Simulation summary

tetragonal ScAu2 (space group I4/mmm, tetragonal); r²SCAN; density of states within about 0.2 eV of the Fermi level: 0.330 states/eV per atom; mean Fermi velocity: 6.111 10⁵ m/s